DFT results

crystal, symmetry, theory, result, observed
FePdSb4, P2/m, r²SCAN, calculated band gap 0.00 eV, -
MoFeB3, Cmcm, r²SCAN, heat of formation -0.30 eV atom⁻¹, -
CNI, R3m, HSE06+D3, magnetic moment 0.00 μB per atom, -
Cr2NiSb3, R32, r²SCAN, magnetic moment 0.00 μB per atom, -
CsSbS2, C2/c, GGA-PBE, mass per unit volume 3.43 g/cc; energy relative to competing phases -32 meV atom⁻¹; E_coh per atom 3.14 eV atom⁻¹, -
AcPdBi, F-43m, r²SCAN, heat of formation -1.04 eV atom⁻¹, -
U2GeN2, P-3m1, GGA-PBE, maximum local magnetic moment 0.96 Bohr magnetons; Js 0.00 T; magnitude of the spin polarisation P at the Fermi energy 0.0 %; energy gain of the FM state over the most stable alternative spin configuration -7 meV per magnetic atom, -
HgSe, Cmcm, r2SCAN+D4, heat of formation -0.21 eV atom⁻¹, "HgSe (α, F-43m): formation enthalpy -60 kJ/mol (298.15 K, third-law evaluation, gas flow vapour pressure)"
NaYTe2, Fd-3m, GGA-PBE, volume 31.9 Å³/atom, -
MnRhPd, P4/nmm, r²SCAN, mass per unit volume 10.28 g/cc; E_coh per atom 4.58 eV atom⁻¹; DOS at the Fermi level 0.873 per eV per atom, -
Mn2TlAsTe, Cmcm, r2SCAN+rVV10, magnetic moment 0.00 μB per atom, -
CaFe4Ni8, I4/mmm, r²SCAN, magnetic moment 1.25 μB per atom, -
Eu3S2F4, I4/mmm, GGA-PBE, heat of formation -3.10 eV atom⁻¹, -
Mg4S3Br2, P-3m1, HSE, calculated band gap 4.29 eV, -
MgNiGa2, Cmcm, GGA-PBE, mass per unit volume 5.83 g/cc; energy relative to competing phases -27 meV atom⁻¹; E_coh per atom 3.21 eV atom⁻¹; DOS at the Fermi level 0.36 per eV per atom, -
LiCr2F6, C2/c, r2SCAN+U, mass per unit volume 3.75 g/cc; energy relative to competing phases -1 meV atom⁻¹, -
FeSb2, Pnnm, r²SCAN, mass per unit volume 7.84 g/cc; energy relative to competing phases 72 meV atom⁻¹; E_coh per atom 3.18 eV atom⁻¹; DOS at the Fermi level 0.20 per eV per atom, "density 8.27 g/cm³ (marcasite, from X-ray cell)"
Cs3LiPb4, R3m, HSE, calculated band gap 1.17 eV, -
SrTi2OF5, I4mm, r²SCAN, maximum local magnetic moment 0.88 Bohr magnetons; Js 0.00 T; magnitude of the spin polarisation P at the Fermi energy 0.0 %; energy gain of the FM state over the most stable alternative spin configuration -36.4 meV per magnetic atom, -
Fe2NI, Pna21, r2SCAN+rVV10, magnetic moment 0.00 μB per atom, -
Be5Al3B4, P-43m, GGA-PBE, volume 9.7 Å³/atom, -
BaAg2As2, I4/mmm, HSE, mass per unit volume 7.08 g/cc; energy relative to competing phases -2 meV atom⁻¹, -
LuTeCl, P63mc, GGA-PBE, mass per unit volume 5.29 g/cc; energy relative to competing phases 116 meV atom⁻¹; E_coh per atom 4.30 eV atom⁻¹, -
FeCr4VS8, P2/m, r²SCAN, magnetic moment 0.00 μB per atom, -